Q: What does r²SCAN with HSE06 band edges give for V_S in rubidium copper titanium sulfide (Rb2Cu2TiS4) (P4_2/mcm) (remark: further charges may be stable)?
A: The (+/0) level relative to the valence band maximum is 1.64 eV and the (+/0) level's depth below the conduction band minimum is 1.00 eV.